* NbAs (I4$_1$md, #109), freestanding 1.77-nm-thick (001)-oriented thin film, 12 atomic layers, unlike faces with the top one Nb-terminated, with 8.3 N atoms/nm² adsorbed in an ordered layer on the top face: RPBE on rescaled r²SCAN geometries (remark: not checked against measurements) adsorption energy per N atom (against ½ N2, negative if bound, without zero-point energy) -0.43 eV
* Rh (Fm$\bar{3}$m, #225), freestanding 1.1-nm-thick (111)-oriented thin film, 5 atomic layers, with 8 N atoms/nm² adsorbed in an ordered layer on the top face: RPBE on rescaled r²SCAN geometries (remark: not checked against measurements) adsorption energy per N atom (against ½ N2, negative if bound, without zero-point energy) 0.35 eV